r²SCAN predicts that GaFe₃Ge₂ (#191) has an elongation of the crystal's equilibrium form of 1.034, an ECS flatness of 1, a fraction of the Wulff shape covered by the predominant {hkl} family of 37 %, a weighted surface energy γ̄ (Wulff shape) of 1.60 J m⁻², a formation energy of a 5-nanometer particle of 0.099 eV atom⁻¹ and a sphericity Ψ of the equilibrium particle shape of 0.96.
r2SCAN+U gives the (010) face of perovskite calcium manganate (#62) (remark: may be polar) a surface energy σ of 1.45 J m⁻².
r²SCAN predicts that the (311) face of Mo₄ZrHf (#216) (remark: on the first side of (311), with the saddle 0.53 eV below the gas) has a DFT-r2SCAN reaction barrier for H₂ dissociation starting from the free molecule and clean surface of 0 eV.
r2SCAN+U+rVV10 predicts that Cu7V6O19 (P-1) has a maximum magnetic moment on an individual atom of 0.66 μ_B, a saturation magnetic polarisation Js of 0.00 T and a FM stabilisation energy against the most favourable competing order of -5 meV per magnetic atom.